First-principles data

compound & space group & case & experiment & functional & remark & result \\
\hline
Li$_2$AsPS$_6$ & Cm & biaxial ε$_∥$ = +3%, (100) plane & - & PET-OMat-S+D3(BJ) (machine-learned potential) & - & atomic volume 20.7 Å³/atom \\
Pb$_3$ZrTi$_2$O$_9$ & Pm & biaxial ε$_∥$ = +2.25%, (001) plane & - & r2SCAN meta-GGA & - & theoretical bandgap energy 2.43 eV \\
Sn5Ge3O8 & Cm & - & - & rVV10 & - & hole effective mass (harmonic mean over directions) 1.914 m0 \\
AgPO$_3$ (silver metaphosphate) & Fd$\bar{3}$m & - & - & r2SCAN meta-GGA & - & arithmetic mean of the Voigt and Reuss shear moduli 103.5 GPa; aggregate Young's modulus Y (VRH) 270.5 GPa; c$_{11}$ 342.6 GPa; c$_{12}$ 178.8 GPa; c$_{44}$ 121.1 GPa \\
AlN (aluminum nitride) & P6$_3$/mmc & - & AlN (hexagonal, P63mc): band gap = 6.3 eV & HSE06@PBE & - & theoretical bandgap energy 6.39 eV \\
6H-silicon carbide & - & P63mc symmetry prior to optimization & formation enthalpy = -65.2 kJ/mol (6H, 298 K) & rev-vdW-DF2 & - & formation energy from the elements -0.29 eV atom⁻¹ \\
Sn$_3$Si$_3$C$_2$Ge$_4$ & Pmm2 & biaxial ε$_∥$ = +2%, (100) plane & - & GGA-PBEsol & - & electronic density of states near the Fermi level (within about 0.4 eV) 0.196 states/eV per atom; energy difference ΔE with respect to the unstrained lattice 6.268 meV atom⁻¹; average in-plane stress (σ$_{xx}$ + σ$_{yy}$)/2 (tensile > 0) 2.308 GPa \\
PbSn$_2$C$_3$ & P3m1 & - & - & GGA-PBE & - & conduction-band effective mass 0.04 m0 \\
Al$_2$B$_4$N$_5$As & P3m1 & - & - & rSCAN & - & electronic density of states near the Fermi level (within about 0.4 eV) 0.144 states/eV per atom \\
MoGeC2 & P3m1 & +3% uniaxial strain along [0001] & - & GGA-PBEsol & - & theoretical bandgap energy 0.00 eV \\
NbW$_3$S$_4$Se$_4$ & Pm & - & - & GFN1-xTB (tight binding) & - & atomic volume 17.6 Å³/atom \\
ordered AlP$_{0.8}$As$_{0.2}$ & I$\bar{4}$ & - & - & PET-MAD-S 1.6+D3(BJ) (machine-learned potential) & - & formation energy from the elements -0.69 eV atom⁻¹ \\
Li$_7$Mn$_4$CoO$_{12}$ & C2 & - & - & GGA-PBEsol & not the ground state & formation energy from the elements -1.91 eV atom⁻¹ \\
LaIr3Ge2 & P6/mmm & -1.5% uniaxial strain along [1-100] & - & GGA-PBEsol & without LO-TO splitting & maximum zone-center phonon frequency (no LO-TO splitting) 273 cm-1 \\
HfSSe & - & freestanding sheet & - & GGA-PBEsol & - & valence band maximum below the vacuum level 5.78 eV \\
Mg2GeSiN4 & Pc & - & - & GGA-PBEsol & - & conduction-band effective mass 0.30 m0 \\